DFT results

When MgHgIn2F10 in P-1 is calculated with DFT-PBEsol (remark: without LO-TO splitting), the highest Γ-point phonon frequency is 566 1/cm.